Q: What does r²SCAN+rVV10 give for the reaction Sn-O-H* + SiCl4 → Sn-O-SiCl3* + HCl (next cycle's ligand exchange; following O-H* + SnCl4 → O-SnCl3* + HCl and then O-SnCl3* + H2O → O-SnCl2(OH)* + HCl and then O-SnCl2(OH)* + H2O → O-SnCl(OH)2* + HCl and then O-SnCl(OH)2* + H2O → O-Sn(OH)3* + HCl; the grafted Sn is bonded to one O and one OH of the surface) on (101) surface of α-cristobalite SiO₂ with 4.9 Q³ silanols per nm² (in-plane supercell area of 1.63 nm²) (remark: the starting surface has a lower form)?
A: The change in zero-point energy from the adsorbed initial state to the transition state is 0.00 eV, the ΔZPE (separated reactants → transition state) is 0.02 eV, the zero-point energy correction to the adsorption energy before reaction is 0.01 eV and the zero-point contribution to the reaction energy, with reactants and products each at infinite separation is -0.09 eV.